Simulation summary

Within r²SCAN, AgPtCuAl₅ [P4mm] is found to have an E_f of -0.29 eV per atom.
PtCuGaMg [F-43m] was studied in vdW-DF2 (remark: doubtful: it includes the strain energy of another functional's geometry), where its E_f equals -0.34 eV per atom.
CdSb₂ [I4₁22] was studied in HSE (remark: doubtful: it includes the strain energy of another functional's geometry), where its E_f equals -0.06 eV per atom.
CoNiInSb [Pmma] was studied in MACE-MPA-0 (machine-learned potential), where its E_f equals -0.04 eV per atom.
Ta₂Pt₂SiGe [Pm] was studied in r²SCAN, where its E_f equals -0.46 eV per atom.
TaNb [Pmm2] was studied in HSE, where its E_f equals 0.00 eV per atom.
Within r²SCAN, Hf₂PtNi₃Al₂ [P3m1] is found to have an E_f of -0.82 eV per atom.
Fe₂CoMn₃Ni₂ [R3m] was studied in PET-OMat-S (machine-learned potential), where its E_f equals 0.04 eV per atom.
Within r²SCAN, Ti₂MoAl₃ [Cmmm] is found to have an E_f of -0.39 eV per atom.
Within r²SCAN, BaScSnF [P4/nmm] is found to have an E_f of -1.99 eV per atom.
Within OFR2, Co3Pt2Ni [P3m1] (remark: doubtful: it includes the strain energy of another functional's geometry) is found to have an E_f of 0.03 eV per atom.
Sn3Pt2S7Se3 [P3m1] was studied in r2SCAN+D3(BJ), where its E_f equals -0.50 eV per atom.